Task: estimate the rev-vdW-DF2 result for the elementary step Rh(hfac)* + O* → Rh* + CF3C(O)2CHC(CF3)O* on the Rh(100) surface (hfac: hexafluoroacetylacetonate) (remark: the saddle is only one stage's, and another may be higher; the barrier may be too low, as DFT didn't follow the whole path; the barrier may be far too high, as the path may not begin at the reactant's lowest pose; DFT didn't follow the whole path).
Answer: Rh-O distance in the transition state (breaking bond) 3.26 Å, C-O distance in the transition state (forming bond) 1.47 Å, magnitude of the transition state's imaginary frequency (rigid slab) 41 cm-1, net Bader charge on the adsorbate in the transition state -1.50 e and zero-point correction to the forward barrier 0.01 eV